Calculated properties

* Cu18Ni4Te15 in P4mm: r2SCAN magnetic moment 0.00 Bohr magnetons per atom
* cubic Ba-Pt-Zn compound BaPtZn in #198: r2SCAN magnetic moment 0.00 Bohr magnetons per atom
* orthorhombic lithium actinium antimonide Li6AcSb3 in #71: r2SCAN+rVV10 magnetic moment 0.00 Bohr magnetons per atom
* Sn7Ge15IrO44(AsO4) in P1: r2SCAN magnetic moment 0.00 Bohr magnetons per atom
* rhombohedral La4IrCu2Si3HCl in #160: PBEsol magnetic moment 0.00 Bohr magnetons per atom
* orthorhombic GeTa4Te4 in #72: r2SCAN+rVV10 magnetic moment 0.00 Bohr magnetons per atom
* tetragonal Hf2GeSiO8 in #82: r2SCAN magnetic moment 0.00 Bohr magnetons per atom
* tetragonal rubidium calcium chloride Rb3Ca2Cl7 in #139: r2SCAN+rVV10 magnetic moment 0.00 Bohr magnetons per atom
* orthorhombic bismuth indate in #33: r2SCAN magnetic moment 0.00 Bohr magnetons per atom
* CdTe2 in Pa-3: r2SCAN+rVV10 magnetic moment 0.00 Bohr magnetons per atom
* CaLa5Si12ON21 in Cm: HSE06 magnetic moment 0.00 Bohr magnetons per atom
* monoclinic tantalum(III) nitride in #12: r2SCAN magnetic moment 0.00 Bohr magnetons per atom